Calculated properties

GW (G₀W₀@r2SCAN) run on SrYCuTe2S (Cmcm) finished: calculated direct band gap = 2.10 eV, calculated band gap with SOC = 1.50 eV, calculated direct band gap with SOC = 1.98 eV